Calculations on ZrPtSe4 [P-3m1] with optB88-vdW yield a volume of 24.1 Å³/atom. Calculations on selenium [Pbam] with revPBE+D3(BJ) yield a density of states within about 0.2 eV of the Fermi level of 0.468 states/eV per atom and an energy relative to the P3121 structure of 88.77 meV/atom. With PET-OMat-S (machine-learned potential), we obtain for In$_{3}$ScAl$_{2}$N$_{6}$ (indium scandium aluminum nitride) [P31m] a shear modulus (Hill average) of 69.15 GPa, a Young's modulus (Hill average) of 178.6 GPa, an elastic constant C11 of 237.2 GPa, an elastic constant C12 of 104.5 GPa, an elastic constant C13 of 85.60 GPa and an elastic constant C33 of 256.3 GPa. Calculations on CsRbFe$_{4}$As$_{4}$ (cesium rubidium iron arsenide) [Cmmm] (-3.6% biaxial strain in the (100) plane) with LDA yield a density of states at the Fermi level of 0.882 states/eV per atom, a spin polarisation near the Fermi level of -71.01 % and a largest spin moment on one atom of 0.989 μB. Calculations on BaAlGaO3Cl2 [P-62c] with SevenNet-0 (machine-learned potential) yield a bulk modulus of 43 GPa. Calculations on MgZnO2 [Pmc21] with GW (G0W0 from PBEsol) yield a theoretical band gap of 3.94 eV. Experimentally, Mg0.5Zn0.5O (alloy) has a band gap of 4.5 eV (film, metastable solid solution). Calculations on GeSi$_{2}$Sn [P$\bar{4}$m2] (+2% biaxial strain in the (001) plane) with PET-MAD-S 1.6 (machine-learned potential) (remark: without LO-TO splitting) yield a top optical phonon of 365 cm-1. Calculations on Bi3Sb2Te5 [R-3m] (+1% uniaxial strain along [0001]) with PBEsol yield a density of states within about 0.2 eV of the Fermi level of 0.569 states/eV per atom, an energy relative to the unstrained cell of 0.360 meV/atom and a uniaxial stress, positive in tension of 0.232 GPa.